{"formula": "CaCu4In8", "sg": "C2/m", "xc": "HSEsol", "density of states within about 0.4 eV of the Fermi energy [states/eV per atom]": 0.281}
{"formula": "Pt4SSe2Te5", "sg": "P3m1", "case": "neutral Pt vacancy (site 2 of 4), 36-atom cell", "xc": "HSE12s", "remark": "doubtful: the average over energy may be far from the value at the Fermi level itself, and can even change the other way", "density of states within about 0.4 eV of the Fermi energy [states/eV per atom]": 0.246}
{"formula": "Ti3Ru4Al", "case": "(100) film, about 9 Å thick ({110} on the underlying cubic axes), with Ga for the outermost Al", "xc": "r2SCAN meta-GGA", "work function Φ [eV]": 4.6}
{"formula": "YRhAl4Ge2", "sg": "R-3m", "xc": "HSEsol", "calculated bandgap [eV]": 0.0}